Al₃Ru₂ [I4/mmm, tetragonal], vacancy-assisted Sn migration, on Al's site, paired with a vacancy of Al by optB86b-vdW on r²SCAN geometries (remark: not checked against measurements; an upper bound; activation energies built on it missed their lab check) -> migration barrier within the (001) plane 1.52 eV, upper-bound activation energy for migration in three dimensions 3.78 eV, peak energy of the highest impurity–vacancy exchange step, measured from the most strongly bound impurity–vacancy pair 1.02 eV
NTi [Fm3̄m, cubic], interstitial Cd (Cdᵢ) diffusion by optB86b-vdW on r²SCAN geometries (remark: not checked against measurements) -> activation energy for migration in three dimensions 0.50 eV, formation energy of the highest transition state for Cd migration, referenced to bulk Cd 14.56 eV
AlRu [Pm3̄m, cubic], vacancy-assisted Ga migration, on Al's site, paired with a vacancy of Al by PBEsol on r²SCAN geometries (remark: not checked against measurements; a structure wasn't relaxed in its final electronic state; an upper bound; activation energies built on it missed their lab check) -> activation energy for migration in three dimensions 3.24 eV, peak energy of the highest impurity–vacancy exchange step, measured from the most strongly bound impurity–vacancy pair 2.97 eV
diffusion of the pair of substitutional As and a vacancy on Si sites in bulk tetragonal MoSi2 by DFT-PBEsol (remark: the same calculation in r2SCAN missed its lab check) -> migration energy barrier 0.91 eV